Computed values

The band of the O-H stretch of OH bonded to La (2 modes per cell) at the reacting site before the step La-O-H* + Hf(NMe2)4 → La-O-Hf(NMe2)3* + HNMe2 (earlier: LaCp3 binds at O-H and loses Cp as CpH, then H2O replaces the grafted group's Cp with OH, releasing CpH (twice)) on α-cristobalite SiO2(101) slab bearing 4.9 single silanols (≡Si-OH) per square nanometer of surface (1.6 nm² cell) was studied in rev-vdW-DF2 (remark: other bonds also changed, which the equation doesn't show), where its mean length of the stretching bonds equals 0.968 Å.
The band of the O-H stretch of hydrogen-bonded OH bonded to Si (the lower in wavenumber of 2 such; one mode per cell) at the reacting site after the step O-H* + Hf(NMe2)4 → O-Hf(NMe2)3* + HNMe2 on OH/NH-terminated β-Si3N4(0001) (6.0 OH nm⁻², 6.0 NH nm⁻²) (1.5 nm² cell) was studied in PBEsol (remark: the product may have lower forms), where its mean length of the stretching bonds equals 1.004 Å.
Within rev-vdW-DF2, the band of the Hf-O stretch of OH bonded to Ga and Hf (one mode per cell) at the reacting site after the step O-H* + HfCl4 → O-HfCl3* + HCl on amorphous InGaZnO4 with 6.9 OH per nm² (1.2 nm² cell) (remark: one small patch, and a learned potential made the glass; the product may have lower forms) is found to have a mean length of the stretching bonds of 2.143 Å.
Within PBEsol, the band of the C-C stretch of CH3 bonded to C (mixed with the rock of CH3 bonded to C; the 3rd highest in wavenumber of 3 such; 4 modes per cell) at the reacting site after the step Si-H* + Hf(NEt2)4 → Si-Hf(NEt2)3* + HNEt2 on dimerized Si(100) slab (2×1 reconstruction, one terminal H per dimer atom) (1.2 nm² cell) (remark: the product may have lower forms) is found to have a mean length of the stretching bonds of 1.519 Å.
The band of the antisymmetric Al-O stretch of OH bonded to three Al (mixed with the bend of OH bonded to Al; motion of the slab's own bonds; 9 modes per cell) on hydroxylated (0001) surface of α-Al2O3 at OH coverages of 5.1 nm⁻² (terminal) and 5.1 nm⁻² (bridging) (1.4 nm² cell) was studied in PBEsol, where its mean length of the stretching bonds equals 1.852 Å.
Within rev-vdW-DF2, the band of the symmetric C-H stretch of CH3 bonded to C (one mode per cell) at the reacting site after the step AlMe2(OiPr) → AlMe(OiPr)* + Me* on Ru(0001) (clean) (1.0 nm² cell) (remark: the product may have lower forms) is found to have a mean length of the stretching bonds of 1.102 Å.